A surface Hf atom (bonded to 6 O, and to S of the adsorbate; 1.1 Å below the adsorbate-free surface's top heavy atom) beside intact adsorbed H2S on bare, unpassivated (-111) surface of the monoclinic polymorph of HfO2 (surface concentration Γ = 0.76 nm⁻²) was studied in HSE06 ΔSCF on r2SCAN+rVV10 geometries (remark: its lab check passed, but had no case like this; its calibration, in a metal, may not carry over; at best metastable, as a reacted form is lower; less sure for a transition metal in a compound), where its Hf 4f7/2 BE (vs. E_vac of the adsorbate-free surface, one-point calibration to experiment) equals 21.79 eV.